Ca3Cu4Ga4 in I-43m, cubic by r²SCAN → DOS at E_F 0.48 per eV per atom
Sr2Au15Sb2 in R-3m by r²SCAN → DOS at E_F 0.30 per eV per atom
Ca2LaCu2Zn2Si4 in Immm by r²SCAN → DOS at E_F 0.31 per eV per atom
B2 LuMg in Pm-3m, cubic by r²SCAN → DOS at E_F 1.00 per eV per atom
Mg4NiCu2 in R-3m, rhombohedral by r²SCAN → DOS at E_F 0.40 per eV per atom
NdCdGa in P-62m, hexagonal by r²SCAN → DOS at E_F 0.13 per eV per atom
YScPdAu in Amm2, orthorhombic by r²SCAN → DOS at E_F 0.60 per eV per atom
NbFeRuSn in F-43m, cubic by r²SCAN → DOS at E_F 0.32 per eV per atom
Ti3VIn2 in P-3m1, trigonal by r²SCAN → DOS at E_F 0.68 per eV per atom
Yb3Pt2Ga9 in Immm, orthorhombic by r²SCAN → DOS at E_F 0.50 per eV per atom
HfSn2 in Fddd, orthorhombic by r²SCAN → DOS at E_F 0.35 per eV per atom
indium(I) selenide in I41/amd, tetragonal by r2SCAN+rVV10 → DOS at E_F 0.22 per eV per atom
Ba6Ag5 in Immm, orthorhombic by r²SCAN → DOS at E_F 0.94 per eV per atom
NbFe2Ni9 in P4/mmm, tetragonal by r²SCAN → DOS at E_F 0.48 per eV per atom
YBi2RuO8 in Cmmm, orthorhombic by r²SCAN → DOS at E_F 0.11 per eV per atom
Fe5Co3 in I4/mmm, tetragonal by r²SCAN → DOS at E_F 0.23 per eV per atom
LaPd4Zn2Al in R-3m by r²SCAN → DOS at E_F 0.42 per eV per atom
YNi3Cu9 in C2/m by r²SCAN → DOS at E_F 0.45 per eV per atom
MgZrP2 in R-3m, rhombohedral by r²SCAN → DOS at E_F 0.15 per eV per atom
Y6Cu2N in P21/c, monoclinic by r²SCAN → DOS at E_F 0.88 per eV per atom
ZrNi4Ru in F-43m, cubic by r²SCAN → DOS at E_F 1.32 per eV per atom
BaSrNi4Ge2 in P-6m2, hexagonal by r²SCAN → DOS at E_F 0.63 per eV per atom
Hf2PdGe2 in C2/m by r²SCAN → DOS at E_F 0.44 per eV per atom
La2Zn in Pnma, orthorhombic by r²SCAN → DOS at E_F 0.65 per eV per atom